Calculated properties

rev-vdW-DF2//r²SCAN+rVV10 gives the reaction Cd* + 2 F* + HCl(g) → Cd vacancy + CdFCl(g) + HF(g) at a top Cd atom (originally bonded to 7 F) on CdF<sub>2</sub> (111) surface (1.50 nm² supercell) (remark: r2SCAN+rVV10 missed its lab check on which materials etch) a ΔE<sub>rxn</sub> per atom removed (overall reaction) of 2.99 eV.
DFT (r2SCAN) predicts that polar orthorhombic (Pca21) Hf0.5Zr0.5O2 with Y on 6.25% of the cation sites, Ge on 3.12% of the cation sites and compensating vacancies on 1.56% of the O sites (stress-free, one quasi-random Zr15Hf14Y2GeO63 cell, lowest unconstrained path found for polarization reversal in 32 formula units) (remark: not checked against measurements) has an energy barrier to polarisation reversal, ΔE<sub>b</sub> of 30.7 meV per formula unit.